Simulation summary

formula & symmetry & system & theory & result \\
\hline
breyite (CaSiO3) & P-1 & - & DD-RSH-CAM & calculated largest E_g near the Fermi energy 9.066 eV; calculated highest occupied to lowest unoccupied eigenvalue gap 9.066 eV \\
Ag3AsO4 & P-43n & Ta substituting for As, 12.5% Ta & r2SCAN meta-GGA & a 6.151 angstrom; doped-site bond distance d_avg, averaged over the 4 nearest neighbours 1.864 angstrom; relative change in mean atomic volume 0.588 % \\